Computed values

With rev-vdW-DF2, we obtain for Sn6O (P-31c, no. 163) a N(E) within ~0.4 eV of EF of 0.481 states/eV per atom. With SevenNet-l3i5 (machine-learned potential), we obtain for Sr2HfZrO6 (P4/mcc, no. 124) ((001) in-plane biaxial strain of +0.75%) a cell volume per atom of 14.3 Å³/atom. With PBE+U, we obtain for YV3Fe4O12 (C2/m, no. 12) a formation energy from the elements of -2.15 eV per atom. Calculations on Mg3Zn3Al4N8 (C2) with MACE-MPA-0 (machine-learned potential) yield a cell volume per atom of 11.5 Å³/atom. Calculations on Pb3ZrTi2O9 (Cmm2, no. 35) (shear strain of +2.25% between the [010] and [100] directions) with MACE-MPA-0 (machine-learned potential) yield a strain energy of 0.975 meV per atom and a shear stress σs of 0.937 GPa. With PET-OMAD-S+D3(BJ) (machine-learned potential), we obtain for BiI3 (P-31m) an elastic stiffness coefficient c44 of 8.54 GPa and a polycrystalline Poisson's ratio ν (Hill average) of 0.289. With DFT (PBEsol), we obtain for monoclinic sodium hydroxide (uniaxial [010] strain of +1.5%) a maximum first-shell bond length around sodium of 2.788 Å and an average strain perpendicular to the loading direction of -0.298 %. With DFT (PBEsol), we obtain for WCo2 (P-3m1, no. 164) (in the FeCo2 lattice) a N(E) within ~0.2 eV of EF of 1.112 states/eV per atom and a mean magnitude of the group velocity on the Fermi surface of 3.295 10⁵ m/s. With SevenNet-l3i5 (machine-learned potential), we obtain for InAlP2 (R3m, no. 160) (uniaxial [11-20] strain of -1.2%) a cell volume per atom of 23.4 Å³/atom. With PBE+D3, we obtain for InGaS2 (R3m) a calculated direct band gap of 0.841 eV. Calculations on Ta2W3N5 (Cm, no. 8) ((010) in-plane biaxial strain of +3%) with MACE-MPA-0 (machine-learned potential) yield a cell volume per atom of 10.7 Å³/atom. Calculations on MgSnO2 (P2_1/m, no. 11) with r2SCAN0 yield a calculated direct band gap of 4.040 eV.